Simulation summary

DFT-PBEsol gives MgScTi (space group I4mm) a room-temperature resistivity of 34.9 μΩ cm.